Computed values

With DFT-LDA, we obtain for C3 Mo2 Ta4 (P3m1) (remark: doubtful: the average over energy may be far from the value at the Fermi level itself, and can even change the other way) a density of states within about 0.2 eV of the Fermi level of 0.357 states/eV per atom.

Experiment gives unstrained InGaZnO4 (amorphous) an electron mass of 0.34 m_e. With r2SCAN meta-GGA, we obtain for InGaZnO4 (R3m) (+1.5% shear strain between [11-20] and [1-100]) an electron effective mass of 0.22 m_e.

With HSE06+D3(BJ), we obtain for C6H6N4O2 (P-1) (-1% biaxial strain in the (100) plane) a calculated smallest direct gap of 3.997 eV.

Calculations on hydrogen bromide phase III (+2.4% biaxial strain in the (001) plane) with r2SCAN meta-GGA yield a calculated smallest direct gap of 5.188 eV.

With PET-OMat-S (machine-learned potential), we obtain for Fe1 Mn4 Pt4 (I4/mmm) a volume of 12.9 Å³/atom.

Calculations on Co1 Ga1 Ru1 V1 (F-43m) (on the lattice of RuFeCoGa) with r2SCAN meta-GGA yield a density of states within about 0.2 eV of the Fermi level of 0.587 states/eV per atom, a mean Fermi velocity of 2.426 10⁵ m/s, a spin polarisation near the Fermi level of 92.32 % and a largest spin moment on one atom of 1.120 μB.

With GAM, we obtain for Ag1 Au4 Hf1 (C2/m) a formation energy of -0.11 eV/atom.

Calculations on MoO3 (molybdenum(VI) oxide) (Cmcm) (-1.6% biaxial strain in the (100) plane) with rev-vdW-DF2 yield an energy relative to the unstrained cell of 4.497 meV/atom and a mean in-plane stress, positive in tension of -3.157 GPa.

Calculations on Ce1 Cu2 Si2 (I4/mmm) with HSE06 hybrid DFT (remark: doubtful: the cells may be in different spin or electronic states, so their differences needn't come from the stated change) yield a formation energy of -0.62 eV/atom.

Calculations on In1 Nb2 Ni2 (P4/mbm) with BEEF-vdW yield a calculated band gap of 0.00 eV.

With mTASK, we obtain for a sheet of ScGeBiTe4 an electron effective mass of 0.58 m_e.

Calculations on Cs1 Rh1 S2 (R3m) with HSE06 hybrid DFT yield a volume of 22.3 Å³/atom.